crystal, space group, method, average volume per atom [Å³ per atom]
CsReP2O8, P-3, r2SCAN meta-GGA, 16
Ti2CaTeO8, C2/m, r2SCAN meta-GGA, 12
PuIn2RbI6, R3, r2SCAN+rVV10, 47
RbF·2H2O, Pmc2_1, r2SCAN+rVV10, 12
AuPdNi2Sc4, R-3m, r2SCAN meta-GGA, 17
Ir4La2As3P, P-4m2, r2SCAN meta-GGA, 18
SnNiTb, Pnma, r2SCAN meta-GGA, 20
MgMo2O4, Cm, r2SCAN+U, 12